Computed values

| Compound | System | Theory | Remark | Initial-state oxygen 1s core-electron binding energy minus its mean value in the film without defects [eV] | Initial-state O 1s core-level binding energy shift relative to the same atom in the defect-free structure [eV] |
|---|---|---|---|---|---|
| amorphous phase of In-Ga-Zn-O with 2:1:1 cation stoichiometry | O atom (bonded to 1 In, 2 Ga and 1 Zn; 3.00 Å from the defect) at an O vacancy (charge 0; the missing O was bonded to 3 In and 1 Zn; nearest metals In at 1.8 Å, In at 2.0 Å, Zn at 2.1 Å, In at 2.6 Å and Ga at 3.3 Å) | DFT (r2SCAN) | not checked against measurements; a learned potential made the glass; with the core hole its sign may differ | 0.72 | 0.19 |
| amorphous Ga-Zn oxide (Ga:Zn = 5:1) | O atom (bonded to 2 Ga and 1 Zn; 3.45 Å from the defect) at an O vacancy (charge +2; the missing O was bonded to 2 Ga and 1 Zn; nearest metals Ga at 2.0 Å, Zn at 2.4 Å, Ga at 2.9 Å, Ga at 3.0 Å and Ga at 3.1 Å) | DFT (r2SCAN) | not checked against measurements; a learned potential made the glass; includes a lasting rearrangement of the glass; without the cell's charged background, about 0.2 eV higher per unit of positive charge; with the core hole its sign may differ | -0.22 | 0.07 |
| amorphous In-Ga mixed oxide with a molar In-to-Ga ratio of 1:1 | O atom (bonded to 2 In and 2 Ga; 3.94 Å from the defect) at interstitial H (charge -1; as a hydroxyl; nearest metals In at 2.4 Å, Ga at 2.5 Å, In at 2.5 Å, In at 2.7 Å and Ga at 3.0 Å) | DFT (r2SCAN) | not checked against measurements; a learned potential made the glass; metals trap two of the electrons, and in HSE06 such forms are almost never as stable as charge +1; includes a lasting rearrangement of the glass; without the cell's charged background, about 0.2 eV higher per unit of positive charge; with the core hole its sign may differ | -0.06 | -0.02 |
| amorphous In-Zn mixed oxide with a molar In-to-Zn ratio of 1:2 | O atom (bonded to 2 In and 2 Zn; 3.01 Å from the defect) at an O vacancy (charge +2; the missing O was bonded to 3 In and 2 Zn; nearest metals Zn at 2.2 Å, In at 2.4 Å, In at 2.4 Å, Zn at 2.4 Å and In at 2.6 Å) | DFT (r2SCAN) | not checked against measurements; a learned potential made the glass; without the cell's charged background, about 0.2 eV higher per unit of positive charge; with the core hole its sign may differ | -0.08 | 0.13 |
| amorphous phase of In-Ga-Zn-O with 10:1:1 cation stoichiometry | O atom (bonded to 2 In and 1 Ga; 3.73 Å from the defect) at an O vacancy (charge 0; the missing O was bonded to 4 In; nearest metals In at 1.7 Å, In at 2.3 Å, In at 2.6 Å, In at 2.7 Å and Ga at 3.4 Å) | DFT (r2SCAN) | not checked against measurements; a learned potential made the glass; it may ionize in a larger cell; with the core hole its sign may differ | -0.02 | 0.00 |
| amorphous InGaZnO4 (cooled at 270 K/ps) | O atom (bonded to 2 In and 1 Ga; 2.53 Å from the defect) at interstitial H (charge -1; as H on metal; nearest metals Zn at 1.6 Å, In at 1.8 Å, Zn at 3.0 Å, Ga at 3.2 Å and In at 3.3 Å) | DFT (r2SCAN) | not checked against measurements; a learned potential made the glass; usually not the lowest form at this charge; includes a lasting rearrangement of the glass; without the cell's charged background, about 0.2 eV higher per unit of positive charge; with the core hole its sign may differ | -0.47 | -0.23 |
| amorphous In-Zn mixed oxide with a molar In-to-Zn ratio of 5:1 | O atom (bonded to 4 In; 2.80 Å from the defect) at an O vacancy (charge +2; the missing O was bonded to 3 In and 1 Zn; nearest metals Zn at 2.5 Å, In at 2.6 Å, In at 2.7 Å, In at 2.7 Å and In at 3.0 Å) | DFT (r2SCAN) | not checked against measurements; a learned potential made the glass; without the cell's charged background, about 0.2 eV higher per unit of positive charge; with the core hole its sign may differ | 1.19 | 0.58 |
| amorphous In-Zn mixed oxide with a molar In-to-Zn ratio of 1:5 | O atom (bonded to 1 In and 3 Zn; 3.88 Å from the defect) at interstitial H (charge +1; as a hydroxyl; nearest metals Zn at 2.4 Å, Zn at 2.4 Å, Zn at 2.6 Å, Zn at 2.7 Å and Zn at 2.7 Å) | DFT (r2SCAN) | not checked against measurements; a learned potential made the glass; without the cell's charged background, about 0.2 eV higher per unit of positive charge; with the core hole its sign may differ | 0.40 | 0.11 |
| amorphous In-Ga-Zn oxide (In:Ga:Zn = 1:4:1) | O atom (bonded to 1 In and 2 Ga; 3.10 Å from the defect) at an O vacancy (charge 0; the missing O was bonded to 3 Ga; nearest metals Ga at 1.5 Å, Ga at 1.7 Å, Ga at 2.3 Å, Ga at 3.1 Å and Zn at 3.1 Å) | DFT (r2SCAN) | not checked against measurements; a learned potential made the glass; with the core hole its sign may differ | 0.17 | 0.18 |
| amorphous phase of In-Ga-Zn-O with 4:1:1 cation stoichiometry | O atom (bonded to 1 In, 2 Ga and 1 Zn; 3.39 Å from the defect) at an O vacancy holding one H (charge -1; as H on metal; the missing O was bonded to 3 In and 1 Zn; nearest metals Ga at 1.7 Å, In at 1.7 Å, In at 2.5 Å, In at 2.9 Å and Zn at 3.2 Å) | DFT (r2SCAN) | not checked against measurements; a learned potential made the glass; metals trap two of the electrons, and in HSE06 such forms are almost never as stable as charge +1; without the cell's charged background, about 0.2 eV higher per unit of positive charge; with the core hole its sign may differ | 0.09 | -0.15 |
| amorphous In-Ga mixed oxide with a molar In-to-Ga ratio of 3:1 | O atom (bonded to 3 In and 1 Ga; 2.77 Å from the defect) at an O vacancy holding one H (charge -1; as H on metal; the missing O was bonded to 1 In and 2 Ga; nearest metals Ga at 1.7 Å, Ga at 1.9 Å, In at 2.0 Å, In at 3.2 Å and Ga at 3.2 Å) | DFT (r2SCAN) | not checked against measurements; a learned potential made the glass; it may ionize in a larger cell; metals trap two of the electrons, and in HSE06 such forms are almost never as stable as charge +1; without the cell's charged background, about 0.2 eV higher per unit of positive charge; with the core hole its sign may differ | -0.33 | -0.07 |
| amorphous phase of In-Ga-Zn-O with 1:1:2 cation stoichiometry | O atom (bonded to 1 Ga and 2 Zn; to 1 Ga and 3 Zn without the defect; 3.43 Å from the defect) at an O vacancy (charge 0; the missing O was bonded to 1 In, 1 Ga and 2 Zn; nearest metals Zn at 1.6 Å, In at 1.9 Å, Zn at 2.3 Å, Ga at 2.5 Å and Zn at 3.2 Å) | DFT (r2SCAN) | not checked against measurements; a learned potential made the glass; it may ionize in a larger cell; includes a lasting rearrangement of the glass; with the core hole its sign may differ | -0.07 | -0.52 |
| amorphous In-Ga mixed oxide with a molar In-to-Ga ratio of 1:5 | O atom (bonded to 1 In and 2 Ga; to 2 In and 2 Ga without the defect; 2.01 Å from the defect) at interstitial H (charge -1; as a hydroxyl; nearest metals Ga at 2.5 Å, In at 2.5 Å, Ga at 2.5 Å, Ga at 2.8 Å and In at 2.9 Å) | DFT (r2SCAN) | not checked against measurements; a learned potential made the glass; metals trap two of the electrons, and in HSE06 such forms are almost never as stable as charge +1; without the cell's charged background, about 0.2 eV higher per unit of positive charge; with the core hole its sign may differ | -0.09 | -0.11 |
| amorphous phase of In-Ga-Zn-O with 5:1:6 cation stoichiometry | O atom (bonded to 1 In and 3 Zn; 2.97 Å from the defect) at an O vacancy (charge 0; the missing O was bonded to 1 In, 1 Ga and 2 Zn; nearest metals Ga at 1.5 Å, In at 2.0 Å, Zn at 2.1 Å, Zn at 2.8 Å and Zn at 2.9 Å) | DFT (r2SCAN) | not checked against measurements; a learned potential made the glass; with the core hole its sign may differ | -0.39 | -0.36 |
| amorphous In-Ga-Zn oxide (In:Ga:Zn = 4:2:3) | O atom (bonded to 3 In and 1 Ga; to 3 In without the defect; 2.63 Å from the defect) at interstitial H (charge -1; as a hydroxyl; nearest metals Ga at 2.4 Å, Zn at 2.5 Å, Ga at 2.8 Å, Ga at 2.9 Å and In at 3.0 Å) | DFT (r2SCAN) | not checked against measurements; a learned potential made the glass; it may ionize in a larger cell; metals trap two of the electrons, and in HSE06 such forms are almost never as stable as charge +1; includes a lasting rearrangement of the glass; without the cell's charged background, about 0.2 eV higher per unit of positive charge; with the core hole its sign may differ | -0.34 | 0.03 |
| amorphous phase of In-Ga-Zn-O with 5:1:3 cation stoichiometry | O atom (bonded to 1 In, 1 Ga and 2 Zn; 3.57 Å from the defect) at an O vacancy (charge 0; the missing O was bonded to 2 In and 2 Zn; nearest metals In at 1.4 Å, Zn at 1.8 Å, Zn at 2.6 Å, In at 2.6 Å and Zn at 3.1 Å) | DFT (r2SCAN) | not checked against measurements; a learned potential made the glass; with the core hole its sign may differ | 0.39 | -0.11 |
| amorphous phase of In-Ga-Zn-O with 2:1:2 cation stoichiometry | O atom (bonded to 1 Ga and 2 Zn; to 1 Ga and 3 Zn without the defect; 2.88 Å from the defect) at an O vacancy (charge +2; the missing O was bonded to 1 In and 2 Ga; nearest metals Ga at 2.6 Å, In at 2.7 Å, Ga at 2.8 Å, Zn at 3.3 Å and Ga at 3.3 Å) | DFT (r2SCAN) | not checked against measurements; a learned potential made the glass; without the cell's charged background, about 0.2 eV higher per unit of positive charge; with the core hole its sign may differ | 0.40 | -0.13 |
| amorphous In-Zn mixed oxide with a molar In-to-Zn ratio of 1:3 | O atom (bonded to 1 In and 4 Zn; 2.92 Å from the defect) at an O vacancy holding one H (charge +1; as H on metal; the missing O was bonded to 2 In and 2 Zn; nearest metals Zn at 1.8 Å, In at 2.2 Å, In at 2.4 Å, Zn at 2.6 Å and Zn at 3.0 Å) | DFT (r2SCAN) | not checked against measurements; a learned potential made the glass; without the cell's charged background, about 0.2 eV higher per unit of positive charge; with the core hole its sign may differ | 0.02 | -0.07 |
| amorphous Ga-Zn oxide (Ga:Zn = 1:5) | O atom (bonded to 1 Ga and 3 Zn; 3.57 Å from the defect) at an O vacancy (charge 0; the missing O was bonded to 4 Zn; nearest metals Zn at 1.4 Å, Zn at 1.9 Å, Zn at 1.9 Å, Ga at 3.3 Å and Zn at 3.5 Å) | DFT (r2SCAN) | not checked against measurements; a learned potential made the glass; with the core hole its sign may differ | -0.30 | -0.14 |
| amorphous phase of In-Ga-Zn-O with 2:2:1 cation stoichiometry | O atom (bonded to 3 In and 1 Zn; 3.95 Å from the defect) at interstitial H (charge -1; as a hydroxyl; nearest metals Ga at 2.4 Å, In at 2.4 Å, Zn at 2.5 Å, Zn at 2.7 Å and In at 3.1 Å) | DFT (r2SCAN) | not checked against measurements; a learned potential made the glass; metals trap two of the electrons, and in HSE06 such forms are almost never as stable as charge +1; includes a lasting rearrangement of the glass; without the cell's charged background, about 0.2 eV higher per unit of positive charge; with the core hole its sign may differ | -0.21 | -0.07 |
| amorphous phase of In-Ga-Zn-O with 1:3:6 cation stoichiometry | O atom (bonded to 2 Ga and 1 Zn; 3.31 Å from the defect) at an O vacancy (charge +2; the missing O was bonded to 1 Ga and 3 Zn; nearest metals Zn at 2.0 Å, Zn at 2.5 Å, Zn at 2.7 Å, Ga at 2.8 Å and Ga at 3.1 Å) | DFT (r2SCAN) | not checked against measurements; a learned potential made the glass; includes a lasting rearrangement of the glass; without the cell's charged background, about 0.2 eV higher per unit of positive charge; with the core hole its sign may differ | -0.14 | -0.06 |
| amorphous phase of In-Ga-Zn-O with 2:3:1 cation stoichiometry | O atom (bonded to 2 Ga and 1 Zn; 2.94 Å from the defect) at interstitial H (charge -1; as a hydroxyl; nearest metals Ga at 2.3 Å, Ga at 2.4 Å, Ga at 2.5 Å, In at 2.5 Å and In at 2.8 Å) | DFT (r2SCAN) | not checked against measurements; a learned potential made the glass; it may ionize in a larger cell; metals trap two of the electrons, and in HSE06 such forms are almost never as stable as charge +1; without the cell's charged background, about 0.2 eV higher per unit of positive charge; with the core hole its sign may differ | -1.18 | -0.63 |
| amorphous In-Ga-Zn oxide (In:Ga:Zn = 1:2:1) | O atom (bonded to 1 In and 2 Ga; 3.13 Å from the defect) at interstitial H (charge -1; as H on metal; nearest metals Ga at 1.6 Å, Zn at 2.1 Å, Ga at 2.7 Å, Ga at 3.1 Å and Ga at 3.2 Å) | DFT (r2SCAN) | not checked against measurements; a learned potential made the glass; usually not the lowest form at this charge; includes a lasting rearrangement of the glass; without the cell's charged background, about 0.2 eV higher per unit of positive charge; with the core hole its sign may differ | -0.44 | -0.23 |
| amorphous In-Ga-Zn oxide (In:Ga:Zn = 1:1:4) | O atom (bonded to 4 Zn; 3.73 Å from the defect) at interstitial H (charge -1; as a hydroxyl; nearest metals Zn at 2.5 Å, Zn at 2.5 Å, Zn at 2.5 Å, Zn at 2.6 Å and Zn at 3.1 Å) | DFT (r2SCAN) | not checked against measurements; a learned potential made the glass; metals trap two of the electrons, and in HSE06 such forms are almost never as stable as charge +1; without the cell's charged background, about 0.2 eV higher per unit of positive charge; with the core hole its sign may differ | -0.42 | -0.09 |